Computed values

| crystal | case | theory | remark | E_seg (best site, relative to the matching site in bulk RuAl, negative if bound) [eV] |
|---|---|---|---|---|
| Cu substituting for Al at the Σ5 (210)[001] symmetric tilt grain boundary in CsCl-type RuAl | 0.84 solute atoms per nm² | r2SCAN | not checked against measurements | -0.51 |